crystal, symmetry, method, calculated band-gap energy [eV]
tetragonal Bi4 Mg1 Zn3 Zr4, "I4mm, #107", HSE06, 0.00